DFT results

r²SCAN gives the (110) surface plane of tetragonal intermetallic Y5Ir4Ni [P4/mmm, no. 123] (9.4 Å thick film) a theoretical bandgap of 0.0 eV.